First-principles data

HfRhP (Pnma, No. 62) / PET-OMat-S (machine-learned potential) / formation energy: -1.24 eV per atom
NaPbCoH6 (F-43m) / HSE06 / formation energy: -0.04 eV per atom
In2Ga2Bi2AsSb (C2, No. 5) / HSE06 (remark: doubtful: it includes the strain energy of another functional's geometry) / formation energy: -0.16 eV per atom
Ca3SeO6 (R-3, No. 148) / AM05 (remark: doubtful: it includes the strain energy of another functional's geometry) / formation energy: -2.16 eV per atom
Ba2SrCaTe4 (P2/m, No. 10) / PBEsol / formation energy: -1.73 eV per atom
Hf4CoNi3Si4 (Pmm2) / vdW-DF2 (remark: doubtful: it includes the strain energy of another functional's geometry) / formation energy: -0.25 eV per atom
CsSrP (P4/nmm, No. 129) / mBEEF / formation energy: -0.88 eV per atom
As6WO12 (R-3, No. 148) / HSE06 / formation energy: -1.42 eV per atom